Formula  Space group  Case  Functional  Remark  Result
Ag2Al  P-62m  -  HISS  -  D(E) averaged from about 0.4 eV below to about 0.4 eV above EF 0.227 states/eV per atom
hexagonal AmCl3  P63/m, hexagonal  (0001) surface, 8.2-Å-thick slab  MVS  -  net magnetic moment μ 1.50 μB/atom
PdAl2  Fm-3m  Hg substituting for Al, 1 in 32  r2SCAN+rVV10+SOC  doubtful  D(E) averaged from about 0.4 eV below to about 0.4 eV above EF 0.337 states/eV per atom
orthorhombic Ti2RuPt5  Pbam, orthorhombic  neutral antisite Pt on the Ru sublattice (Pt_{Ru}), 32-site supercell  r2SCAN  -  mean radial displacement of the defect's first coordination shell (positive outward) 0.029 angstrom; greatest distance moved by any host atom 0.063 angstrom
rhombohedral V6Ni7  R-3m, rhombohedral  neutral vanadium vacancy (Vac_{V}) (14-fold site), 52-site supercell  r2SCAN  doubtful  D(E) averaged from about 0.4 eV below to about 0.4 eV above EF 1.011 states/eV per atom; spin polarization around the Fermi energy 8.59 %; net spin magnetic moment per cell 15.62 μ_B; largest on-site spin moment 2.002 μ_B
tetragonal Ti2WRu  P4/mmm, tetragonal  (110) surface, 4.3-Å-thick slab  HSE06  -  theoretical Eg 0.00 eV
Ni2Ag2In5Bi  P3m1  (11-20) surface, 4.5 Å film  r2SCAN  -  average nearest-neighbor distance 2.654 angstrom; film thickness measured between the outermost atomic centers 3.759 angstrom; shortest interatomic distance 2.534 angstrom
trigonal CsScGeBr6  P312, trigonal  -  PBEsol  -  formation energy -1.53 eV per atom
rhombohedral YB  R-3m, rhombohedral  -  HSE06  -  D(E) averaged from about 0.4 eV below to about 0.4 eV above EF 0.600 states/eV per atom
1T-TaS2  P-3m1  -  r2SCAN-L  -  D(E) averaged from about 0.4 eV below to about 0.4 eV above EF 0.475 states/eV per atom
β-Mg2V2O7  -  As at the O position (As_{O}) (site 2 of 7), 3.57% As doping  PBEsol  -  net spin magnetic moment per cell 3 μ_B; largest on-site spin moment 0.669 μ_B
hexagonal La4MnOS6  P63mc, hexagonal  neutral S vacancy (V_{S}) (5-fold site), 24-site supercell  PBEsol  not the ground state  net spin magnetic moment per cell 8 μ_B; largest on-site spin moment 3.746 μ_B
VWRu  -  (100) surface slab, thickness ≈ 8 Å, Fe substituted for the outermost Ru  PBEsol  -  D(E) averaged from about 0.2 eV below to about 0.2 eV above EF 1.106 states/eV per atom; spin polarization around the Fermi energy -23.55 %; largest on-site spin moment 2.425 μ_B
trigonal Zr3S4Te2  P3m1, trigonal  -  r2SCAN+D3(BJ)  -  unit-cell parameter a 3.764 angstrom; unit-cell edge length c 18.59 angstrom
rhombohedral Mg3Pd4Sb  R-3m, rhombohedral  neutral Mg vacancy (V_{Mg}) (14-fold site), 32-site supercell  r2SCAN-L  -  D(E) averaged from about 0.4 eV below to about 0.4 eV above EF 0.355 states/eV per atom
orthorhombic MgB4  Pnma, orthorhombic  Ta at the Mg position (Ta_{Mg}), 1 in every 8 substituted  PBEsol  -  substitutional energy 2.39 eV
Ti2Nb3N5  I4/mmm  (110) surface, 4.3 Å film  BEEF-vdW  doubtful: it includes the strain energy of another functional's geometry  surface energy σ 1.18 J/m2
La2Co2GeSi  P4mm  neutral Si interstitial, 24-atom cell, from the pure elements  SevenNet-0 (machine-learned potential)  -  defect formation energy 0.44 eV
cubic CaYIr4  F-43m, cubic  neutral antisite Ir on the Y sublattice (Ir_{Y}), 24-site supercell  r2SCAN  -  mean radial displacement of the defect's first coordination shell (positive outward) -0.090 angstrom; greatest distance moved by any host atom 0.180 angstrom
monoclinic YZr5Ti6Ir6  Cm, monoclinic  middle dopant–dopant configuration  PBEsol  -  D(E) averaged from about 0.4 eV below to about 0.4 eV above EF 0.810 states/eV per atom
Ti4Ir7Si6  Im-3m  -  HSE06  -  D(E) averaged from about 0.4 eV below to about 0.4 eV above EF 0.468 states/eV per atom
cubic ordered Nb3Al0.5Ga0.5  Pm-3, cubic  -  r2SCAN  -  formation energy -0.24 eV per atom
monoclinic Sn3Ge7Si2  C2, monoclinic  neutral Sn vacancy (V_{Sn}) (next to 2 Ge and 2 Sn), 36-site supercell  HSE06  -  D(E) averaged from about 0.4 eV below to about 0.4 eV above EF 0.088 states/eV per atom
cubic ordered Hf0.5Ti0.5F3  Fm-3m, cubic  O at the F position (O_{F}), 16.7% O doping  PBEsol+SOC  -  D(E) averaged from about 0.4 eV below to about 0.4 eV above EF 0.304 states/eV per atom; net spin magnetic moment per cell 0.999 μ_B; largest on-site spin moment 0.855 μ_B; maximum absolute site-resolved orbital moment m_orb 0.053 μ_B